Computed values

formula & system & functional & remark & result \\
\hline
SiH2I2(ads) → SiHI2(ads) + H(ads) on Si-terminated PtSi(011), axes b < a < c, at an I precoverage of 6.3 nm⁻² & 1.58 nm² of surface per periodic cell & harmonic transition-state theory on rev-vdW-DF2 & this method missed its lab check on clean surfaces' barriers & log10 of the reactive sticking coefficient at 300 °C, neglecting site blocking by the layer -17.0 \\
reaction Ir(Me-amd)(CO)2* → Ir(Me-amd)(CO)* + CO* on Ir(111) precovered with 7.4 Si per nm² & 1.61 nm² cell, Me-amd: N,N'-dimethylacetamidinate & harmonic transition-state theory on rev-vdW-DF2 & this method missed its lab check on clean surfaces' barriers; the barrier may be far too high, as the path may not begin at the reactant's lowest pose; may be too fast, as any rise to the separated fragments isn't counted & log10 of the reaction probability per gas-surface collision at 300 °C 0.0 \\